Relaxed structures from a DFT study of O on C's site next to P on Si's site in SiC (P63mc); 4H polytype

They can include metastable forms, forms that only their symmetry keeps from distorting, and reference structures, such as a clean host or a free molecule. Many lattices were held, and may come from another functional. Learned potentials proposed many of the starting structures, and made any amorphous part.

A supercell with the defect (47 C, 1 O, 1 P and 47 Si atoms, charge +2, net moment 1 μB), relaxed in r2SCAN:
96
Lattice="9.2337 5.3311 0 -9.2337 5.3311 0 0 5.3311 10.0772" pbc="T T T"
Si -4.618 2.693 0.002
Si -1.551 2.66 0.003
Si 1.515 2.653 0.005
Si -6.156 5.345 0.002
Si -3.081 5.337 0.017
Si 0.041 5.295 0.022
Si 3.066 5.338 0.006
Si 1.59 7.979 0.021
Si -0.006 10.664 0.018
P -1.305 7.862 0.109
C 6.157 5.296 1.849
C -4.588 8.014 1.848
C -1.536 2.655 1.889
C 1.542 2.658 1.892
C -6.146 5.332 1.886
C -3.07 5.326 1.891
C 0.013 5.315 1.902
C 3.082 5.328 1.892
C -1.487 7.967 1.885
C 1.558 7.992 1.9
C 4.625 7.994 1.889
C 0.006 10.659 1.894
Si 0.003 1.777 2.534
Si -4.613 4.438 2.523
Si -1.531 4.431 2.528
Si 1.552 4.429 2.534
Si 4.615 4.445 2.522
Si -6.151 7.105 2.513
Si -3.077 7.092 2.509
Si 3.094 7.103 2.53
Si 6.162 7.104 2.513
Si -1.523 9.78 2.513
Si 1.551 9.773 2.528
Si 0.058 7.073 2.555
C -1.539 4.44 4.423
C 1.544 4.439 4.422
C -6.148 7.113 4.405
C -3.073 7.114 4.397
C 0.007 7.099 4.43
C 3.079 7.107 4.419
C 6.156 7.099 4.411
C -4.612 9.776 4.409
C -1.538 9.765 4.4
C 1.54 9.775 4.417
C 4.618 9.774 4.412
C -0.006 12.442 4.433
Si -3.08 5.337 5.021
Si 0.005 5.321 5.047
Si 3.08 5.332 5.039
Si -7.692 7.998 5.041
Si -4.616 8.004 5.03
Si -1.536 7.994 5.035
Si 1.543 7.999 5.042
Si 4.613 7.997 5.024
Si 7.683 8 5.044
Si -3.075 10.658 5.035
Si 0 10.661 5.039
Si 3.078 10.667 5.032
C -0.004 5.325 6.941
C -4.623 8.008 6.919
C -1.547 7.995 6.924
C 1.526 7.998 6.927
C 4.598 8.003 6.928
C -6.157 10.67 6.928
C -3.075 10.668 6.933
C -0.012 10.668 6.934
C 3.069 10.669 6.922
C 6.14 10.681 6.926
C 1.529 13.33 6.936
C -1.58 13.35 6.983
Si -1.542 6.222 7.544
Si 3.049 8.897 7.545
Si 6.093 8.924 7.481
Si -4.619 11.553 7.543
Si 4.593 11.574 7.544
Si 1.535 6.223 7.555
Si -6.161 8.896 7.551
Si -3.083 8.889 7.552
Si -0.012 8.885 7.552
Si -1.543 11.559 7.553
Si 1.533 11.554 7.555
Si -0.008 14.215 7.554
O 5.806 9.09 9.293
C -1.563 6.178 9.441
C -6.149 8.909 9.449
C -3.074 8.903 9.45
C -0.018 8.868 9.45
C 3.038 8.893 9.446
C -4.59 11.594 9.441
C 4.591 11.583 9.444
C 1.527 6.209 9.452
C 1.54 11.55 9.455
C -1.503 11.561 9.483
C 0.009 14.181 9.483
Si 4.524 8.006 10.063
Si 6.102 10.74 10.063

A supercell with the defect (47 C, 1 O, 1 P and 47 Si atoms, charge +2, net moment 1 μB), relaxed in HSE06:
96
Lattice="9.2337 5.3311 0 -9.2337 5.3311 0 0 5.3311 10.0772" pbc="T T T"
Si -4.618 2.693 0.002
Si -1.551 2.659 0.003
Si 1.515 2.653 0.005
Si -6.155 5.345 0.001
Si -3.08 5.337 0.016
Si 0.041 5.295 0.022
Si 3.066 5.338 0.006
Si 1.59 7.979 0.021
Si -0.006 10.663 0.018
P -1.303 7.861 0.109
C 6.157 5.296 1.849
C -4.587 8.014 1.848
C -1.536 2.655 1.889
C 1.543 2.658 1.892
C -6.146 5.332 1.886
C -3.07 5.326 1.891
C 0.013 5.314 1.902
C 3.082 5.328 1.892
C -1.486 7.967 1.884
C 1.558 7.992 1.9
C 4.626 7.993 1.889
C 0.006 10.659 1.894
Si 0.003 1.777 2.534
Si -4.613 4.438 2.523
Si -1.532 4.43 2.529
Si 1.552 4.429 2.534
Si 4.615 4.445 2.522
Si -6.15 7.106 2.512
Si -3.076 7.092 2.509
Si 3.094 7.103 2.53
Si 6.162 7.103 2.513
Si -1.523 9.779 2.513
Si 1.551 9.773 2.528
Si 0.058 7.073 2.555
C -1.539 4.44 4.423
C 1.544 4.439 4.422
C -6.148 7.113 4.405
C -3.073 7.114 4.397
C 0.007 7.099 4.431
C 3.079 7.107 4.419
C 6.156 7.099 4.411
C -4.612 9.776 4.41
C -1.538 9.765 4.401
C 1.54 9.775 4.417
C 4.618 9.774 4.413
C -0.006 12.441 4.433
Si -3.08 5.337 5.021
Si 0.005 5.321 5.047
Si 3.08 5.332 5.039
Si -7.692 7.997 5.041
Si -4.616 8.004 5.03
Si -1.536 7.994 5.035
Si 1.542 7.999 5.042
Si 4.613 7.997 5.023
Si 7.683 8 5.045
Si -3.074 10.658 5.036
Si 0 10.661 5.038
Si 3.078 10.667 5.031
C -0.004 5.325 6.942
C -4.623 8.009 6.919
C -1.547 7.996 6.924
C 1.526 7.999 6.927
C 4.597 8.003 6.928
C -6.157 10.67 6.928
C -3.075 10.668 6.934
C -0.012 10.668 6.934
C 3.069 10.669 6.922
C 6.14 10.682 6.926
C 1.529 13.33 6.936
C -1.58 13.35 6.985
Si -1.542 6.223 7.544
Si 3.048 8.897 7.545
Si 6.092 8.925 7.483
Si -4.619 11.553 7.543
Si 4.593 11.575 7.543
Si 1.535 6.223 7.555
Si -6.161 8.896 7.551
Si -3.083 8.889 7.552
Si -0.012 8.885 7.552
Si -1.543 11.559 7.554
Si 1.533 11.554 7.555
Si -0.008 14.214 7.555
O 5.806 9.09 9.294
C -1.563 6.178 9.442
C -6.149 8.909 9.449
C -3.074 8.903 9.45
C -0.018 8.868 9.45
C 3.037 8.894 9.445
C -4.589 11.595 9.441
C 4.59 11.583 9.444
C 1.527 6.209 9.452
C -1.502 11.561 9.484
C 1.54 11.55 9.454
C 0.009 14.181 9.484
Si 4.525 8.008 10.062
Si 6.101 10.738 10.062

A supercell with the defect (47 C, 1 O, 1 P and 47 Si atoms, charge +2, net moment 1 μB), relaxed in PBEsol:
96
Lattice="9.2337 5.3311 0 -9.2337 5.3311 0 0 5.3311 10.0772" pbc="T T T"
Si -4.618 2.692 0.002
Si -1.551 2.658 0.004
Si 1.515 2.654 0.005
Si -6.155 5.346 0.001
Si -3.08 5.335 0.016
Si 0.039 5.298 0.022
Si 3.066 5.338 0.006
Si 1.586 7.979 0.021
Si -0.005 10.664 0.017
P -1.311 7.865 0.108
C -1.536 2.655 1.89
C 1.542 2.659 1.893
C -6.146 5.332 1.886
C -3.07 5.326 1.892
C 0.011 5.315 1.901
C 3.08 5.329 1.892
C 6.157 5.296 1.852
C -4.588 8.014 1.851
C -1.49 7.969 1.884
C 1.556 7.993 1.9
C 4.625 7.993 1.889
C 0.006 10.66 1.894
Si 0.003 1.777 2.534
Si -4.613 4.438 2.524
Si -1.532 4.43 2.529
Si 1.551 4.43 2.533
Si 4.614 4.446 2.523
Si -6.15 7.106 2.512
Si -3.076 7.093 2.51
Si 3.094 7.104 2.53
Si 6.162 7.102 2.513
Si -1.524 9.779 2.515
Si 1.551 9.774 2.528
Si 0.056 7.074 2.554
C -1.539 4.44 4.423
C 1.544 4.439 4.422
C -6.148 7.113 4.405
C -3.073 7.115 4.398
C 0.007 7.099 4.43
C 3.079 7.107 4.419
C 6.156 7.099 4.411
C -4.613 9.776 4.41
C -1.537 9.765 4.401
C 1.54 9.776 4.417
C 4.619 9.774 4.413
C -0.005 12.441 4.433
Si -3.08 5.337 5.021
Si 0.005 5.321 5.047
Si 3.079 5.332 5.039
Si -7.692 7.997 5.041
Si -4.615 8.004 5.031
Si -1.535 7.994 5.036
Si 1.543 8 5.042
Si 4.613 7.997 5.024
Si 7.683 7.999 5.045
Si -3.074 10.657 5.036
Si 0 10.661 5.039
Si 3.079 10.667 5.031
C -0.003 5.325 6.941
C -4.623 8.009 6.919
C -1.547 7.996 6.924
C 1.526 7.999 6.927
C 4.597 8.001 6.928
C -6.158 10.669 6.928
C -3.075 10.667 6.933
C -0.012 10.668 6.934
C 3.069 10.669 6.922
C 6.141 10.682 6.926
C 1.53 13.33 6.935
C -1.578 13.349 6.981
Si -1.541 6.224 7.544
Si 3.049 8.897 7.545
Si 6.096 8.922 7.478
Si -4.62 11.552 7.543
Si 4.593 11.574 7.544
Si 1.535 6.224 7.554
Si -6.161 8.896 7.55
Si -3.083 8.888 7.552
Si -0.012 8.886 7.552
Si -1.543 11.558 7.553
Si 1.533 11.554 7.554
Si -0.008 14.215 7.554
O 5.823 9.08 9.3
C -1.56 6.18 9.441
C -6.151 8.909 9.448
C -3.074 8.901 9.449
C -0.019 8.869 9.449
C 3.039 8.895 9.445
C -4.59 11.591 9.441
C 4.59 11.581 9.443
C 1.528 6.209 9.451
C -1.506 11.565 9.482
C 1.538 11.551 9.453
C 0.003 14.182 9.481
Si 4.526 8.003 10.066
Si 6.106 10.74 10.066

A supercell with the defect (47 C, 1 O, 1 P and 47 Si atoms, charge +2, net moment 1 μB), relaxed in RPBE:
96
Lattice="9.2337 5.3311 0 -9.2337 5.3311 0 0 5.3311 10.0772" pbc="T T T"
Si -4.618 2.692 0.002
Si -1.55 2.659 0.003
Si 1.515 2.654 0.005
Si -6.155 5.345 0.001
Si -3.081 5.335 0.016
Si 0.039 5.297 0.022
Si 3.066 5.338 0.006
Si 1.587 7.979 0.02
Si -0.005 10.665 0.017
P -1.31 7.864 0.109
C -1.536 2.655 1.89
C 1.542 2.659 1.893
C -6.146 5.332 1.886
C -3.07 5.326 1.892
C 0.011 5.315 1.901
C 3.081 5.329 1.892
C 6.158 5.297 1.853
C -4.588 8.013 1.852
C -1.491 7.969 1.889
C 1.556 7.993 1.9
C 4.625 7.993 1.889
C 0.006 10.66 1.894
Si 0.003 1.777 2.534
Si -4.613 4.438 2.524
Si -1.532 4.43 2.529
Si 1.551 4.43 2.533
Si 4.614 4.446 2.523
Si -6.15 7.106 2.513
Si -3.077 7.093 2.511
Si 3.093 7.104 2.53
Si 6.161 7.103 2.514
Si -1.524 9.78 2.516
Si 1.551 9.774 2.528
Si 0.056 7.074 2.554
C -1.539 4.44 4.423
C 1.544 4.439 4.422
C -6.148 7.113 4.405
C -3.073 7.115 4.398
C 0.007 7.099 4.43
C 3.079 7.107 4.418
C 6.156 7.099 4.411
C -4.613 9.776 4.41
C -1.538 9.765 4.402
C 1.54 9.775 4.417
C 4.618 9.774 4.413
C -0.005 12.441 4.432
Si -3.08 5.337 5.02
Si 0.005 5.321 5.047
Si 3.079 5.332 5.039
Si -7.692 7.997 5.04
Si -4.616 8.004 5.031
Si -1.536 7.994 5.036
Si 1.542 8 5.042
Si 4.613 7.997 5.023
Si 7.684 7.999 5.045
Si -3.075 10.658 5.036
Si 0 10.661 5.039
Si 3.078 10.667 5.031
C -0.003 5.325 6.941
C -4.623 8.009 6.919
C -1.547 7.996 6.924
C 1.526 7.999 6.927
C 4.596 8.001 6.927
C -6.158 10.669 6.928
C -3.075 10.667 6.933
C -0.011 10.668 6.933
C 3.069 10.669 6.922
C 6.141 10.683 6.926
C 1.53 13.33 6.935
C -1.578 13.348 6.98
Si -1.541 6.224 7.544
Si 3.049 8.897 7.545
Si 6.097 8.922 7.474
Si -4.62 11.552 7.543
Si 4.593 11.574 7.544
Si 1.535 6.224 7.554
Si -6.161 8.896 7.551
Si -3.083 8.888 7.552
Si -0.012 8.886 7.552
Si -1.543 11.558 7.553
Si 1.533 11.554 7.554
Si -0.007 14.215 7.553
O 5.827 9.078 9.302
C -1.56 6.181 9.441
C -6.15 8.909 9.448
C -3.074 8.901 9.449
C -0.018 8.869 9.449
C 3.038 8.895 9.445
C -4.59 11.591 9.441
C 4.59 11.582 9.443
C 1.528 6.21 9.451
C -1.507 11.56 9.48
C 1.539 11.551 9.453
C 0.007 14.185 9.48
Si 4.523 8.001 10.067
Si 6.106 10.744 10.067
